First-principles data

MnNbMoO₆ (P4₂nm, No. 102) | r2SCAN+U | hole mass (in the ab plane): 1.1 m_e
Au3Zn (Cmce) | r²SCAN | mean interband ε2 from 800 to 2500 nm: 78